{"formula": "TaCuAl6", "sg": "P4/mmm", "case": "neutral Al vacancy (next to 8 Al, 2 Cu and 2 Ta), 32-atom cell, from the pure elements", "xc": "MACE-MPA-0 (machine-learned potential)", "formation energy [eV]": 0.83}
{"formula": "barium magnesium phosphide BaMg₂P₂", "sg": "I4/mmm", "case": "point defect Si_P, 1 out of 18", "xc": "optB88-vdW", "net spin moment of the cell [μB]": 0.969, "largest spin moment on one atom [μB]": 0.137}
{"formula": "GeP", "sg": "R3̄m", "case": "two-dimensional structure, 1 layer thick", "xc": "r2SCAN", "ionization potential [eV]": 6.00}
{"formula": "ordered MoP₁.₅As₀.₅", "sg": "Cm", "case": "(010) slab, d_slab = 4.7 Å", "xc": "HSE06", "work function [eV]": 4.27}
{"formula": "ScSeS", "sg": "P1̄", "xc": "PBEsol", "calculated smallest direct gap [eV]": 0.791}
{"formula": "Sr-Au-Ga compound SrAu₆Ga₄", "sg": "P6̄m2", "case": "point defect Sn_Ga (9-fold site), 1 out of 12", "xc": "r2SCAN", "density of states within about 0.4 eV of the Fermi level [states/eV per atom]": 0.312}
{"formula": "copper indium gallium telluride CuInGaTe₄", "sg": "P222", "xc": "PBEsol+D3(BJ)", "calculated band gap [eV]": 0.00}
{"formula": "cesium rubidium lithium bromide CsRbLi₂Br₄", "sg": "Imm2", "xc": "PET-OMAD-S (machine-learned potential)", "bulk modulus [GPa]": 16}